DFT results

## HfSSe2TeZr in P1
DFT (LDA) results
remark: doubtful: it includes the strain energy of another functional's geometry
mixing energy relative to Zr2SSe2Te and Hf2SSe2Te in the Pm structure: 0.095 meV/atom